Computed values

[r2SCAN+U] monoclinic MgNiMnO₄ (No. 15): magnetization M = 0.00 μB/atom